First-principles data

Q: What does r2SCAN+rVV10 give for Hf<sub>2</sub>Sb<sub>3</sub>Te (space group #8)?
A: The electronic DOS at the Fermi energy is 0.38 per eV per atom.

Q: What does r2SCAN meta-GGA give for HgTeO<sub>3</sub> (space group #2)?
A: The energy above hull (E<sub>hull</sub>) is 12 meV per atom, the cohesive energy E<sub>c</sub> is 3.08 eV per atom, the volumetric mass density is 7.86 g/cm3 and the E<sub>form</sub> (SOC) is -0.810 eV per atom.
As measured, HgTeO3 (phase not stated) has a density of 7.66 g/cm³ and a formation enthalpy of -441.62 kJ/mol.